Simulation summary

Y2CuAu (space group Fm-3m), on the lattice of Y2CuGa by r2SCAN → density of states within about 0.2 eV of the Fermi energy 0.525 states/eV per atom, mean carrier speed at the Fermi energy 4.950 10⁵ m/s